Crystal	Symmetry	Theory	DOS within ~0.4 eV of E_F [states/eV per atom]
HfNbS4	P-3m1, #164	r2SCAN+rVV10	0.333